First-principles data

Formula & System & Functional & Remark & Zn 1s binding energy shift in the initial-state approximation, relative to the Zn mean in the pristine film [eV] & Initial-state Zn 1s core-level binding energy shift relative to the same atom in the defect-free structure [eV] \\
\hline
amorphous oxide with a metal composition of In:Ga:Zn = 1:3:6 & Zn atom (bonded to 4 O; 2.84 Å from the defect) at interstitial H (charge -1; as H on metal; nearest metals Zn at 1.6 Å, Zn at 1.7 Å, Zn at 2.8 Å, Zn at 2.8 Å and Ga at 2.9 Å) & DFT-r2SCAN & not checked against measurements; a learned potential made the glass; usually not the lowest form at this charge; includes a lasting rearrangement of the glass; without the cell's charged background, about 0.2 eV higher per unit of positive charge; with the core hole its sign may differ & 0.39 & 0.00 \\
amorphous oxide with a metal composition of In:Ga:Zn = 4:1:1 & Zn atom (bonded to 5 O; 2.89 Å from the defect) at interstitial H (charge -1; as a hydroxyl; nearest metals Zn at 2.3 Å, In at 2.6 Å, In at 2.6 Å, Zn at 2.9 Å and In at 3.0 Å) & DFT-r2SCAN & not checked against measurements; a learned potential made the glass; it may ionize in a larger cell; metals trap two of the electrons, and in HSE06 such forms are almost never as stable as charge +1; without the cell's charged background, about 0.2 eV higher per unit of positive charge; with the core hole its sign may differ & 0.13 & 0.01 \\
amorphous oxide with a metal composition of In:Ga:Zn = 3:1:2 & Zn atom (bonded to 4 O; 3.64 Å from the defect) at an O vacancy (charge +2; the missing O was bonded to 2 In, 1 Ga and 1 Zn; nearest metals In at 2.0 Å, Ga at 2.1 Å, In at 2.6 Å, Zn at 2.8 Å and Zn at 3.2 Å) & DFT-r2SCAN & not checked against measurements; a learned potential made the glass; includes a lasting rearrangement of the glass; without the cell's charged background, about 0.2 eV higher per unit of positive charge; with the core hole its sign may differ & 0.19 & -0.16 \\
amorphous oxide with a metal composition of In:Ga:Zn = 5:1:6 & Zn atom (bonded to 4 O; 2.35 Å from the defect) at interstitial H (charge -1; as a hydroxyl; nearest metals Zn at 2.3 Å, Zn at 2.4 Å, Zn at 2.5 Å, In at 2.9 Å and Zn at 2.9 Å) & DFT-r2SCAN & not checked against measurements; a learned potential made the glass; it may ionize in a larger cell; metals trap two of the electrons, and in HSE06 such forms are almost never as stable as charge +1; includes a lasting rearrangement of the glass; without the cell's charged background, about 0.2 eV higher per unit of positive charge; with the core hole its sign may differ & 0.33 & -0.57 \\